First-principles data

* Nb₃TiZr₃N₈ (R-3m, no. 166), neutral vacant zirconium site (Va_Zr), 30-atom simulation cell: r²SCAN+SOC density of electronic states g(E) within roughly 0.4 eV on either side of the Fermi level 0.263 states/eV per atom
* V₂MnBaK₂O₈ (P-3m1, no. 164), neutral manganese antisite on the vanadium site (Mn_V), 28-atom simulation cell: hybrid DFT (HSE06) calculated maximum gap around the Fermi energy 3.107 eV, calculated occupied-unoccupied gap 3.107 eV, total spin moment ms of the cell 12 μ_B, maximum local spin moment 4.438 μ_B
* KLuW₂O₈ (potassium lutetium tungstate) (C2/c, no. 15), neutral vacant oxygen site (Va_O) (site 2 of 4), 24-atom simulation cell: DFT (r2SCAN) (remark: doubtful) maximum local spin moment 0.646 μ_B
* Zr₂Be₁₇ (R-3m, no. 166), neutral vacant beryllium site (Va_Be) (10-fold site), 38-atom simulation cell: hybrid DFT (HSE06) density of electronic states g(E) within roughly 0.4 eV on either side of the Fermi level 0.152 states/eV per atom
* AlHfC₂ (P4/mmm, no. 123), neutral vacant carbon site (Va_C) (next to 4 Al and 2 Hf), 32-atom simulation cell: optB88-vdW density of electronic states g(E) within roughly 0.4 eV on either side of the Fermi level 0.361 states/eV per atom
* CdTlSbBr₆ (P312, no. 149): DFT (LDA) calculated energy gap 2.49 eV
* Ba4GeP (Fddd), Si substituting for Ge, 1 in 4: DFT (LDA) (remark: doubtful: it includes the strain energy of another functional's geometry) substitutional energy 0.49 eV
* AlRu₄Nb₂Ti (R-3m, no. 166), neutral carbon in an interstitial position (Cᵢ), 32 atoms per supercell, pure elements as reference: r²SCAN+SOC defect formation energy 0.53 eV
* Ni₅CoRh₄(1 0 0) surface (C2/m, no. 12), d_slab = 12.8 Å: DFT (LDA) net magnetization 0.66 μB per atom
* CsK3V4N8 (P-4m2): DFT (r2SCAN) cell volume per atom 17.5 Å^3/atom
* Ni5AlSe2 (I4/mmm), sheet, 2 layers: HSE06+D3(BJ) electron work function 5.02 eV
* SnSb₂Te₄ (R-3m, no. 166), rhenium substitutional on antimony (Re_Sb), 1/8 substitution: r²SCAN+rVV10 unit cell dimension a 4.323 Å, c-axis lattice parameter 40.94 Å, average distance from the dopant site to its 6 nearest neighbors 2.727 Å, relative change in volume per atom -3.166 %
* Ta₂PtS₄Se₂ (C2/m, no. 12): HSE06+D3(BJ) density of electronic states g(E) within roughly 0.4 eV on either side of the Fermi level 0.107 states/eV per atom
* ZnCu₃Ni₄(1 0 0) surface (I4/mmm, no. 139), d_slab = 9.9 Å: PET-OMat-S (machine-learned potential) surface energy γ 1.80 J m-2
* MnInScSe₃(1 1 0) surface (Cmcm, no. 63), d_slab = 11.1 Å: HISS (remark: not the ground state) maximum local spin moment 4.405 μ_B
* Sn₃GeO₈ (Cm, no. 8), neutral oxygen self-interstitial (Oᵢ), 36 atoms per supercell, pure elements as reference: DFT (r2SCAN) defect formation energy 1.55 eV